First-principles data

RPBE//rev-vdW-DF2 run on surface reaction of acac ligands with adsorbed CH3OH to adsorbed Hacac and CH3O on Ir(100), Hacac: acetylacetone (enol), acac: acetylacetonate (remark: close to its periodic image, so may depend on the cell's size) finished: activation energy relative to the separately adsorbed reactants = 0.89 eV
rev-vdW-DF2 run on the reaction Rh(Me-amd)(CO)2* + O* → Rh(Me-amd)(CO)* + CO2* on Rh(111) precovered with 10.2 O per nm², 1.57 nm² cell, Me-amd: N,N'-dimethylacetamidinate (remark: this method missed its lab check on clean surfaces' barriers; the barrier may be too high, as the path starts above the reactants' lowest state; the barrier may be too low, as DFT didn't follow the whole path; a lower path may have been missed; DFT didn't follow the whole path) finished: activation energy relative to the separately adsorbed reactants = 1.39 eV